Computed values

According to DFT-HSE06, Sr$_2$GeAs$_2$TeO$_{12}$ (C2/m) has a calculated energy band gap of 5.08 eV.